First-principles data

An Au_Al center in Al8SbAs7 (space group No. 216) (ordered alloy, 16e site, 3 As + 1 Sb neighbours at a mean 2.49 Å) was studied in r2SCAN, where its distance from the Au atom to its nearest neighbour, As (charge 0) equals 2.49 Å, its displacement of the Au atom from the lattice site (charge 0) equals 0.19 Å, its distance from the Au atom to its nearest neighbour, As (charge -1) equals 2.52 Å, its displacement of the Au atom from the lattice site (charge -1) equals 0.19 Å, its distance from the Au atom to its nearest neighbour, As (charge -2) equals 2.50 Å and its displacement of the Au atom from the lattice site (charge -2) equals 0.45 Å.